{"formula": "MgPtAu4", "sg": "C2/c", "xc": "r²SCAN", "product of resistivity and electron mean free path along the least favourable axis [×10⁻¹⁶ Ω m²]": 14.6}
{"formula": "MnPd3Ga2", "sg": "#10", "xc": "r²SCAN", "product of resistivity and electron mean free path along the least favourable axis [×10⁻¹⁶ Ω m²]": 22.4}
{"formula": "Sr2Ga2Al", "sg": "#12", "xc": "r²SCAN", "product of resistivity and electron mean free path along the least favourable axis [×10⁻¹⁶ Ω m²]": 76.8}
{"formula": "Sr2Cu2In", "sg": "#15", "xc": "r²SCAN", "product of resistivity and electron mean free path along the least favourable axis [×10⁻¹⁶ Ω m²]": 24.7}
{"formula": "NiPt3Ge4", "sg": "#6", "xc": "r²SCAN", "product of resistivity and electron mean free path along the least favourable axis [×10⁻¹⁶ Ω m²]": 23.2}
{"formula": "BaPdCu5P2", "sg": "P4/mmm", "xc": "r²SCAN", "product of resistivity and electron mean free path along the least favourable axis [×10⁻¹⁶ Ω m²]": 47.2}
{"formula": "La2Pd3PtZn4", "sg": "#115", "xc": "r²SCAN", "product of resistivity and electron mean free path along the least favourable axis [×10⁻¹⁶ Ω m²]": 21.3}
{"formula": "Hf2Zn2Al", "sg": "#65", "xc": "r²SCAN", "product of resistivity and electron mean free path along the least favourable axis [×10⁻¹⁶ Ω m²]": 27.1}
{"formula": "SrAuSn4", "sg": "#63", "xc": "r²SCAN", "product of resistivity and electron mean free path along the least favourable axis [×10⁻¹⁶ Ω m²]": 66.6}
{"formula": "base-centered orthorhombic (BCO) nitinol", "xc": "r²SCAN", "product of resistivity and electron mean free path along the least favourable axis [×10⁻¹⁶ Ω m²]": 28.9}
{"formula": "Sc5MgIn4", "sg": "#47", "xc": "r²SCAN", "product of resistivity and electron mean free path along the least favourable axis [×10⁻¹⁶ Ω m²]": 38.0}
{"formula": "Hf6CrSi2", "sg": "#189", "xc": "r²SCAN", "product of resistivity and electron mean free path along the least favourable axis [×10⁻¹⁶ Ω m²]": 36.4}